Computed values

KCuO (space group I4/mmm, #139) (at 300 K) was studied in r2SCAN, where its lattice thermal conductivity (a) equals 2.9 W/(m K), its lattice thermal conductivity (b) equals 2.9 W/(m K) and its lattice thermal conductivity (c) equals 2.9 W/(m K).
TeSe2 (space group C2, #5) (at 600 K) was studied in r²SCAN+rVV10, where its lattice thermal conductivity equals 1.0 W/(m K), its isotopically pure lattice thermal conductivity equals 1.0 W/(m K), its lattice thermal conductivity in 100 nm grains equals 0.88 W/(m K), its lattice thermal diffusivity equals 0.72 mm²/s, its isochoric heat capacity equals 1.43 MJ/(m³ K) and its heat capacity weighted anharmonic linewidth percent of frequency equals 5.3.
Within r2SCAN, Li2CdZrF8 (space group I-4) (at 300 K) is found to have a lattice thermal conductivity (a) of 2.9 W/(m K), a lattice thermal conductivity (b) of 2.9 W/(m K) and a lattice thermal conductivity (c) of 3.3 W/(m K).
Sn3Se4 (space group R-3m) (at 300 K) was studied in r²SCAN+rVV10 (remark: metallic, and in good metals electrons carry most of the heat; the lattice part leaves out scattering by electrons, so may be too high), where its lattice thermal conductivity (a) equals 2.4 W/(m K), its lattice thermal conductivity (b) equals 2.4 W/(m K) and its lattice thermal conductivity (c) equals 0.41 W/(m K).